Simulation summary

AgC2N3 (silver(I) dicyanamide) [P3121] by r2SCAN and r2SCAN+rVV10 => maximum polar-mode LO frequency ω_LO 2388 1/cm